Simulation summary

1. VPtS4 (P-3m1): PBEsol (remark: doubtful: it includes the strain energy of another functional's geometry) heat of formation -0.7 eV per atom
2. Mn2RuGa (P4/mmm, #123), at 4 GPa: r2SCAN density of states within about 0.4 eV of the Fermi energy 0.466 states/eV per atom, largest local magnetic moment (spin contribution) 3.543 Bohr magnetons
3. Na8Ba2Bi3Sb (Pm, #6): PET-MAD-S 1.6 (machine-learned potential) (remark: without LO-TO splitting) highest optical phonon frequency at Γ 194 cm⁻¹
4. Sn4AtI7 (Cm, #8): r2SCAN+rVV10 volume 41 Å3/atom
5. Sc2Co3Fe (P63/mmc): PBEsol elastic Debye temperature θ_D 407.4 K
6. CoNi4Ag3 (P4mm, #99), biaxially strained by +3% in the (100) plane: PBEsol volume 13 Å3/atom
7. In2Ga2N3As (Pm, #6): PBEsol heat of formation 0.0 eV per atom
8. KLaHf2O6 (Amm2): MACE-MPA-0 (machine-learned potential) heat of formation -3.5 eV per atom